| Crystal | Symmetry | System | Theory | Remark | Result |
|---|---|---|---|---|---|
| cubic Al (aluminum) | Fm-3m, no. 225 | Si solute atom at an Al lattice site, coherent TB on (111), | PBEsol on rescaled r2SCAN geometries (VASP) | not checked against measurements | E_seg at the site nearest the fault plane, negative for binding -0.035 eV |
| La-doped antipolar orthorhombic Pbca Hf0.5Zr0.5O2 with 6.25% La on the cation sites and 1.56% charge-compensating O vacancies on the O sites | - | clamped to the polar phase's (001) plane at -2% biaxial strain, in its own lowest orientation, one quasi-random Hf15Zr15La2O63 cell | HSE06 on r2SCAN+rVV10 geometries | not checked against measurements | offset of the highest occupied level from that of the polar Pca2_1 film, aligned at the anions -0.07 eV; CBM relative to the polar Pca21 film's CBM, anion-aligned -0.05 eV |
| one Sn atom on free-standing monolayer 1H-WS2 with two neighbouring S vacancies in the upper face | - | - | RPBE on r2SCAN+rVV10 geometries | not checked against measurements; assumes that the spin changes freely | E_b(top→bottom) through the sheet, referenced to the landing site 5.58 eV; activation energy for passing through the sheet from below, starting from the landing site 4.14 eV |
| Σ25 (430)[001] symmetric tilt grain boundary in fluorite NiSi2 | - | - | DFT-r2SCAN | may depend on the cell's size | radius of the largest interstitial hole, to the nearest nucleus 2.38 Å |